{"formula": "Cu2Rh3", "sg": "R-3m, #166", "xc": "r2SCAN meta-GGA", "V/N [A^3/atom]": 13.0}
{"formula": "GaS2Sc4Se", "sg": "P2/m, #10", "xc": "HSE12s", "V/N [A^3/atom]": 19.1}
{"formula": "MoRe4Ta2", "sg": "C2/m, #12", "xc": "r2SCAN meta-GGA", "V/N [A^3/atom]": 15.7}
{"formula": "Ca3OZn", "sg": "Pm-3m, #221", "xc": "optB86b-vdW", "V/N [A^3/atom]": 21.9}